Simulation summary

Task: estimate the DFT (r2SCAN) result for tetragonal Sr2MnZn2As2O2 (I4/mmm).
Answer: density 5.67 g/cm³, energy above competing phases 10 meV/atom, cohesive energy 3.92 eV/atom and states at Fermi level 0.06 per eV per atom

Q: What does DFT (r2SCAN) give for orthorhombic LiLa4AlO8 (Cmmm)?
A: The density is 6.57 g/cm³, the energy above competing phases is 9 meV/atom and the cohesive energy is 6.59 eV/atom.

Task: estimate the DFT (r2SCAN) result for orthorhombic TiW15Ru48 (Fmm2).
Answer: density 14.14 g/cm³, energy above competing phases 18 meV/atom, cohesive energy 6.72 eV/atom and states at Fermi level 1.10 per eV per atom

Task: estimate the DFT (r2SCAN) result for tetragonal Ag2MgSiS4 (I-42m).
Answer: density 3.80 g/cm³, energy above competing phases 29 meV/atom and cohesive energy 3.75 eV/atom

Task: estimate the rev-vdW-DF2 result for monoclinic CaGa8Ge3Br32 (C2/m).
Answer: density 3.91 g/cm³ and energy above competing phases 10 meV/atom

Q: What does DFT (r2SCAN) give for orthorhombic Cu3AsS4 (Pmn2_1)?
A: The density is 4.52 g/cm³, the energy above competing phases is 24 meV/atom and the cohesive energy is 3.58 eV/atom.
In the lab, Cu3AsS4 (Pmn21) shows a density of 4.51 g/cm³ (enargite, natural mineral, minor Fe and Zn).

Q: What does DFT (r2SCAN) give for cubic Pd5Se8 (F-43m)?
A: The density is 6.70 g/cm³, the energy above competing phases is 45 meV/atom, the cohesive energy is 3.43 eV/atom and the states at Fermi level is 0.31 per eV per atom.

Task: estimate the r2SCAN0 result for Sr23BeHf4O32 (Cm).
Answer: density 5.27 g/cm³ and energy above competing phases 56 meV/atom

Task: estimate the r2SCAN+rVV10 result for monoclinic SrBi2 (P2_1/m).
Answer: density 8.28 g/cm³, energy above competing phases -13 meV/atom, cohesive energy 3.07 eV/atom and states at Fermi level 0.23 per eV per atom

Task: estimate the r2SCAN+D4 result for monoclinic Hg2O(NO3) (P2_1/c).
Answer: density 7.59 g/cm³ and energy above competing phases -12 meV/atom

Task: estimate the DFT (r2SCAN) result for orthorhombic LaSi (Cmcm).
Answer: density 5.35 g/cm³, energy above competing phases -32 meV/atom, cohesive energy 5.11 eV/atom and states at Fermi level 0.46 per eV per atom
Experiment gives LaSi (orthorhombic, Pnma) a density of 5.386 g/cm³ (X-ray density).

Task: estimate the r2SCAN+rVV10 result for orthorhombic La3ZnO (Imma).
Answer: density 6.66 g/cm³, energy above competing phases 14 meV/atom, cohesive energy 4.82 eV/atom and states at Fermi level 0.62 per eV per atom

Task: estimate the r2SCAN+rVV10 result for hexagonal Zn2InGaO5 (P6_3/mmc).
Answer: density 6.27 g/cm³, energy above competing phases 17 meV/atom and cohesive energy 4.46 eV/atom

Q: What does DFT (r2SCAN) give for trigonal Pb3SnO8 (P3_221)?
A: The density is 7.31 g/cm³, the energy above competing phases is 347 meV/atom and the cohesive energy is 3.71 eV/atom.

Task: estimate the r2SCAN+U result for spinel CoGa2O4.
Answer: density 5.98 g/cm³ and energy above competing phases -50 meV/atom

Q: What does r2SCAN+rVV10 give for tetragonal K2In7Bi (P4mm)?
A: The density is 5.83 g/cm³, the energy above competing phases is 14 meV/atom, the cohesive energy is 2.52 eV/atom and the states at Fermi level is 0.36 per eV per atom.

Q: What does r2SCAN+rVV10 give for orthorhombic LiYbBi (Pnma)?
A: The density is 8.71 g/cm³, the energy above competing phases is -61 meV/atom, the cohesive energy is 3.03 eV/atom and the states at Fermi level is 0.22 per eV per atom.

Q: What does DFT (r2SCAN) give for tetragonal LaGa2Al2 (I4/mmm) (NSP calculation)?
A: The density is 5.44 g/cm³, the cohesive energy is 3.91 eV/atom and the states at Fermi level is 0.451 per eV per atom.

Q: What does r2SCAN+rVV10 give for monoclinic Zn2Sn2Sb3P (C2)?
A: The density is 5.54 g/cm³, the energy above competing phases is 21 meV/atom and the cohesive energy is 2.89 eV/atom.

Q: What does r2SCAN+rVV10 give for Y2TeSe2 (Pnma)?
A: The density is 5.83 g/cm³, the energy above competing phases is 41 meV/atom and the cohesive energy is 5.30 eV/atom.

Task: estimate the DFT (r2SCAN) result for tetragonal MnFeGa2 (I4/mmm).
Answer: density 7.73 g/cm³, energy above competing phases 9 meV/atom, cohesive energy 3.57 eV/atom and states at Fermi level 0.51 per eV per atom

Task: estimate the DFT (PBEsol) result for CoNi3Si4 (Pm).
Answer: density 6.16 g/cm³, energy above competing phases 13 meV/atom and states at Fermi level 0.26 per eV per atom

Task: estimate the DFT (r2SCAN) result for monoclinic Cs3AcF6 (P2_1/c).
Answer: density 4.67 g/cm³, energy above competing phases 50 meV/atom and cohesive energy 4.58 eV/atom

Q: What does DFT (r2SCAN) give for tetragonal MgBeSn2P4 (I-4)?
A: The density is 3.67 g/cm³, the energy above competing phases is 30 meV/atom and the cohesive energy is 3.52 eV/atom.